Computed values

At the r²SCAN+rVV10 level, the band of the rock of CH3 bonded to C (mixed with the skeletal bend at O bonded to two Al and C; skeletal bend at Al bonded to C and three O; the 5th highest in wavenumber of 5 such; 3 modes per cell) at the reacting site after the step O-SiMe3* + [AlMe2(OiPr)]2 → O-Al2Me3(OiPr)2* + SiMe4 (earlier: SiMe3(NMe2) binds at O-H and loses NMe2 as HNMe2) on hydroxylated α-cristobalite SiO2(101) (single silanols, 4.9 OH/nm²) (1.6 nm² supercell) (remark: not checked against measurements; the product may have lower forms; less sure, as it couples to atoms that were held) shows an infrared intensity I⊥ (per cell, field perpendicular to the surface plane) of 19 km/mol.

At the PBEsol level, the band of the W-O stretch of O bonded to Ga and W (mixed with the Ga-O stretch of O bonded to Ga and W; one mode per cell) at the reacting site after the step O-WF5* + H2O → O-WF4(OH)* + HF (earlier: WF6 binds at O-H and loses F as HF) on amorphous InGaZnO4 with 6.9 OH per nm² (1.2 nm² cell) (remark: not checked against measurements; one small patch, and a learned potential made the glass; the product may have lower forms) shows an infrared intensity I⊥ (per cell, field perpendicular to the surface plane) of 20 km/mol.

According to rev-vdW-DF2, the band of the symmetric stretch of H bonded to B and Ge (one mode per cell) at the reacting site after the step B2H6(g) → BH3* + BH3(g) (at two bonded surface atoms (bare Ge and bare Ge)) on Si(110) with adsorbed H covering the rest of the surface (1.3 nm² supercell) (remark: not checked against measurements; the product may have lower forms) has an infrared intensity I⊥ (per cell, field perpendicular to the surface plane) of 6.2 km/mol.

According to r²SCAN+rVV10, the band of the Si-N stretch of NH2 bonded to Si (mixed with the motion of the slab's own bonds; 6 modes per cell) at the reacting site before the step N-H* + HfCl4 → N-HfCl3* + HCl on β-Si3N4(10-10) with surface densities of 4.5 nm⁻² for NH2 and 4.5 nm⁻² for NH (1.3 nm² supercell) (remark: not checked against measurements) has an infrared intensity I⊥ (per cell, field perpendicular to the surface plane) of 220 km/mol.